Simulation summary

[r2SCAN] HgMgSe₂ [P2₁/m, No. 11], neutral hydrogen at an interstitial site (Hᵢ), 32-atom supercell: maximum host-atom displacement = 0.433 Å
[r2SCAN] Sr₂RaF₆ [I4/mmm, No. 139], neutral hydrogen at an interstitial site (Hᵢ), 36-atom supercell: maximum host-atom displacement = 0.009 Å